Computed values

r²SCAN+rVV10 with HSE06 band edges run on NaHoS2 (10-14) deposited on ZnSiAs2 (110) (remark: 4f levels left out) finished: barrier height for holes going from NaHoS2 to ZnSiAs2 = -1.87 eV, barrier height for electrons going from ZnSiAs2 to NaHoS2 = -0.45 eV
r²SCAN+rVV10 run on ScSb (100) with a Ti3Al (0001) overlayer finished: work of separation (WoS) = 2.43 J m⁻², minimum interfacial distance = 2.70 Å, contact potential across the interface = 0.09 eV
r²SCAN+rVV10 with HSE06 band edges run on K (110) on ZrO2 (−111) (baddeleyite structure) finished: n-type barrier height = 0.42 eV
r2SCAN run on GaSb (001) covered by Cd finished: interfacial energy per unit area (γ_int) = 0.44 J m⁻²
r²SCAN+rVV10 with dielectric-dependent hybrid r²SCAN band edges run on I-42d AgAlTe2(110) on I-42d CuInTe2(110), fit 3 (remark: this method missed its lab check) finished: barrier height for holes going from AgAlTe2 to CuInTe2 = -0.65 eV, barrier height for electrons going from CuInTe2 to AgAlTe2 = 0.86 eV
r²SCAN+rVV10 run on Cu (001) on PbF2 (111) (fluorite type) (remark: this method failed a lab check: a work of adhesion's change between two substrates) finished: interfacial cleavage energy = 0.70 J m⁻², work of adhesion (lesser of the work of separation and twice the metal surface energy) = 0.70 J m⁻², θ_c = 131 °
r²SCAN+rVV10 run on C2/m Nb2Se(100) on F-43m CuI(110) finished: minimum interfacial distance = 2.60 Å, interface dipole barrier = -0.65 eV
r²SCAN+rVV10 run on Pb (001) on TiO2-terminated SrTiO3 (001) (cubic perovskite type) (remark: this method failed a lab check: a work of adhesion's change between two substrates) finished: interfacial cleavage energy = 0.49 J m⁻², work of adhesion (lesser of the work of separation and twice the metal surface energy) = 0.49 J m⁻², θ_c = 87 °
r²SCAN with HSE06 band edges run on film of crystalline Cu3Pd on amorphous Al2O3, interfacial oxygen 4.5 nm⁻² (remark: a learned potential made the glass; doubtful) finished: p-type barrier height = 2.298 eV
r²SCAN+rVV10 with HSE06 band edges run on Nd2O2S (01-11) deposited on BaMg2P2 (0001) (remark: 4f levels left out) finished: barrier height for holes going from Nd2O2S to BaMg2P2 = -1.94 eV, barrier height for electrons going from BaMg2P2 to Nd2O2S = 0.20 eV
HSE06 run on Tl in place of Ge or Si at the interface of Ge on Si0.25Ge0.75(001), 1.59×10¹⁴ per cm² (remark: the alloy is an ordered stand-in) finished: ΔE_seg (Si0.25Ge0.75 bulk → interface) = -0.09 eV, E(impurity at interface) − E(impurity in bulk Ge) = 0.01 eV, energy of transfer from bulk Si0.25Ge0.75 to bulk germanium = -0.11 eV
r²SCAN+rVV10 run on F-43m InSb(110) on Pnma YF3(111) finished: work of separation (WoS) = 0.48 J m⁻², minimum interfacial distance = 2.42 Å, interface dipole barrier = 0.06 eV
HSE06 with r²SCAN's spin-orbit shift run on ZrSeS on HfS2 finished: calculated band gap of HfS2 = 2.007 eV, calculated band gap of ZrSeS = 1.376 eV
r²SCAN+rVV10 run on NiGe (001) with a MoP (10-11) overlayer finished: work of separation (WoS) = 2.84 J m⁻², minimum interfacial distance = 2.35 Å, contact potential across the interface = 0.04 eV
r²SCAN+rVV10 run on Fm-3m ZrO2(111), distorted by relaxation, on Fm-3m TaC(100) (remark: an idealized interface; this method failed its lab check) finished: inverse interface capacitance 1/C_i (ions frozen) = 0.0 m²/F, clamped-ion EOT penalty = 0.0 Å
r²SCAN with hybrid band edges run on GaN–amorphous Hf0.7P0.3O2.15 interface (remark: a learned potential made the glass) finished: valence band offset (barrier for holes from GaN into Hf0.7P0.3O2.15) = 1.511 eV
r²SCAN+rVV10 with HSE06 band edges run on Be2C (111) covered by Ta2C (0001) (remark: this method failed a lab check: a barrier's change between two metals on one substrate) finished: n-type barrier height = 1.23 eV, p-type barrier height = 0.68 eV
dielectric-dependent PBE0 run on amorphous Si0.8Hf0.2O2 on 4H-SiC (remark: a learned potential made the glass) finished: calculated insulator band gap = 8.956 eV
r²SCAN+rVV10 run on AlInP2 (100) [zincblende (110)] with a Mo3Ge (110) overlayer finished: minimum interfacial distance = 2.37 Å, interface dipole barrier = -0.77 eV
r²SCAN with HSE06 band edges run on MoNi on amorphous ZrO2 (remark: a learned potential made the glass; doubtful) finished: p-type barrier height = 3.705 eV
r²SCAN+rVV10 with HSE06 band edges run on AgGaTe2 (101) covered by Mn2Au (001) (remark: this method failed a lab check: a barrier's change between two metals on one substrate) finished: n-type barrier height = 0.66 eV, p-type barrier height = 0.39 eV
r²SCAN with HSE06 band edges run on AlP (110) covered by Au3Cu (remark: this method failed its lab check) finished: n-type barrier height = 1.17 eV, p-type barrier height = 1.09 eV
r²SCAN+rVV10 run on Re (0001) on VB (111) (CrB type) finished: interfacial cleavage energy = 5.39 J m⁻², work of adhesion (lesser of the work of separation and twice the metal surface energy) = 5.39 J m⁻², θ_c = 47 °, interfacial separation = 1.69 Å
r2SCAN run on Ni5Ga3 on F-terminated diamond(001) finished: interfacial energy per unit area (γ_int) = -2.65 J m⁻²
a dielectric-dependent hybrid with spin–orbit coupling run on interface of La0.5Y0.5Al0.25Ga0.75O3 with KTa0.75Nb0.25O3, (001) orientation, at the in-plane lattice constant of LaAl0.75Y0.25O3 finished: barrier height for holes going from La0.5Y0.5Al0.25Ga0.75O3 to KTa0.75Nb0.25O3 = -0.109 eV, calculated band gap of La0.5Y0.5Al0.25Ga0.75O3 = 6.334 eV, calculated band gap of KTa0.75Nb0.25O3 = 3.552 eV
r²SCAN+rVV10 run on ScAl3 (111) with a V2AlC (0001) overlayer finished: work of separation (WoS) = 4.65 J m⁻², minimum interfacial distance = 2.72 Å, contact potential across the interface = 0.54 eV
r²SCAN+rVV10 run on BaMg2P2 (0001) with a ZrSiSe (001) overlayer finished: minimum interfacial distance = 2.67 Å, interface dipole barrier = 0.78 eV
r²SCAN+rVV10 run on Pnna GeAsSe(001) on Pnma SrCO3(101) finished: work of separation (WoS) = 0.24 J m⁻², minimum interfacial distance = 3.03 Å, interface dipole barrier = 0.20 eV
r²SCAN+rVV10 run on LiC (101) with a hexagonal BN (0001) overlayer finished: work of separation (WoS) = 0.31 J m⁻², minimum interfacial distance = 2.46 Å, interface dipole barrier = -0.18 eV
r²SCAN with HSE06 band edges run on AlN (0001) covered by Ta3Sn (remark: this method failed its lab check) finished: n-type barrier height = 2.42 eV, p-type barrier height = 3.19 eV
r²SCAN+rVV10 run on Ag (111) on SnO2 (100) (rutile type) finished: interfacial separation = 1.98 Å
r2SCAN run on 6H-SiC (0001) covered by Mo finished: interfacial energy per unit area (γ_int) = 1.85 J m⁻²